Calculated properties

With PBEsol, we obtain for TaNbP₂ (tantalum niobium phosphide) (Imm2) (+1% uniaxial strain along [100]) a calculated band gap E_g of 0.00 eV.
Calculations on SnCdS₂ (tin cadmium sulfide) (R3̄m) with PBEsol yield a calculated band gap E_g of 0.16 eV.
With PBEsol, we obtain for Hf2ZrTiO8 (C222) (+1% biaxial strain in the (001) plane) a calculated band gap E_g of 3.02 eV.
With HSE03, we obtain for Hg₂SeTe (R3m) a calculated band gap E_g of 0.00 eV.
Calculations on Mn₂PCl (P4mm) (on the lattice of Mn2AsCl) with rev-vdW-DF2 yield a calculated band gap E_g of 0.00 eV.
With PBE, we obtain for rock-salt PbSe (Fm3̄m) (+0.8% biaxial strain in the (110) plane) a calculated band gap E_g of 0.22 eV. When unstrained PbSe (NaCl type, Fm-3m) is measured, the band gap is 0.26 eV (at L).
With HSEsol, we obtain for Al4P3As (R3m) (+1.5% shear strain between [0001] and [11-20]) a calculated band gap E_g of 1.91 eV.
Calculations on RhNi₂Al₃ intermetallic (P3̄m1) with WC yield a calculated band gap E_g of 0.00 eV.
With PBE, we obtain for NaYF4 (R-3m) (on the lattice of NaScF4) a calculated band gap E_g of 7.27 eV.
With GW (G0W0 from PBE), we obtain for InGa₂P₂As (P3m1) a calculated band gap E_g of 0.64 eV.
With PBE, we obtain for ScInN2 (R-3m) a calculated band gap E_g of 1.03 eV.
With LDA, we obtain for InGa₂P₃ (indium gallium phosphide) (Imm2) (at 4 GPa) a calculated band gap E_g of 1.30 eV.